At the harmonic transition-state theory on rev-vdW-DF2 level, the reaction Mo(N(CH3)2)3(NH2)* → Mo(N(CH3)2)3* + NH2* on Mo/N-terminated β-Mo2N(001) (remark: this method missed its lab check on barriers) shows a decadic logarithm of the forward rate coefficient in s⁻¹ at 200 °C of 8.4, a decadic logarithm of the forward rate coefficient in s⁻¹ at 300 °C of 9.3, a decadic logarithm of the forward rate coefficient in s⁻¹ at 400 °C of 10.0 and a log10 k$_b$ (s⁻¹ per site, unit coverages) at 300 °C of 5.8.